Calculated properties

* trigonal hafnium zirconium sulfide (Hf2ZrS6) (#164), -1.5% biaxial strain in the (0001) plane: PBE+D3(BJ) out-of-plane strain normal to (0001) 0.537 %